Calculated properties

| Compound | Space group | Functional | Remark | Theoretical bandgap energy [eV] |
|---|---|---|---|---|
| C16H10HgN4S4 | C2 | HSE06 hybrid DFT | - | 3.4 |
| NaAg₂HfF₈ | #10 | r2SCAN+rVV10 | - | 0.5 |
| HgPuSnCl₆ | #149 | HSE06 hybrid DFT | - | 0.8 |
| ZnSeBr | #10 | HSE06 hybrid DFT | - | 2.5 |
| KAg₂AsBr₆ | #146 | r2SCAN+rVV10 | - | 2.2 |
| Rb₃TiSe₃ | #12 | HSE06 hybrid DFT | - | 2.0 |
| C₂₄H₃₂CdN₄O₁₄S₂ | #2 | HSE06 hybrid DFT | - | 3.9 |
| Rb₂CrCl₅·H₂O | #62 | HSE06 hybrid DFT | - | 4.2 |
| AgAuSe | #12 | HSE06 hybrid DFT | - | 0.0 |
| Ca₂Pd₃Au | #166 | r2SCAN meta-GGA | - | 0.0 |
| Na₃Mg₂F₇ | #139 | r2SCAN meta-GGA | - | 6.9 |
| CsNp(AsO4)2 | P-3 | HSE06 hybrid DFT | - | 3.2 |
| Zr4Nb2In3C3 | C2/c | r2SCAN meta-GGA | - | 0.0 |
| Pd8InTe2 | C2/m | r2SCAN meta-GGA | - | 0.0 |
| Li₃PmTb₂Se₆ | #12 | HSE06 hybrid DFT | 4f levels left out | 2.2 |
| Nb3CoN | Cmcm | r2SCAN meta-GGA | - | 0.0 |
| KTlNbCl₆ | #163 | HSE06 hybrid DFT | - | 1.5 |
| KBe₂F₅ | #5 | r2SCAN meta-GGA | - | 8.3 |
| TiAg₂ | #129 | r2SCAN meta-GGA | - | 0.0 |
| Ba₅H(BO₃)₃ | #20 | HSE06 hybrid DFT | - | 5.1 |
| triple perovskite Ba₃NiNb₂O₉ | - | HSE06 hybrid DFT | - | 4.3 |
| Nb₅Rh₆Ga | #71 | r2SCAN meta-GGA | - | 0.0 |
| BaZr4Te8 | R-3m | HSE06 hybrid DFT | - | 0.0 |
| RbInGa2Cl8 | P-3 | HSE06 hybrid DFT | - | 4.5 |
| Ca₂MgSbO₆ | #14 | r2SCAN meta-GGA | - | 0.0 |
| CsBePuS₃ | #11 | HSE06 hybrid DFT | - | 2.3 |
| RbKCdH₄ | #63 | r2SCAN meta-GGA | - | 3.4 |
| YAgSe₂ | #19 | HSE06 hybrid DFT | - | 2.0 |
| K2Pt(IO3)6 | R-3 | GW (G0W0 from r2SCAN) | - | 4.5 |
| Cd₄BeSe₅ | #82 | HSE06 hybrid DFT | - | 2.0 |
| LaBiOTe₂ | #129 | HSE06 hybrid DFT | - | 0.9 |
| Bi2CdF12 | P-1 | HSE06 hybrid DFT | - | 4.5 |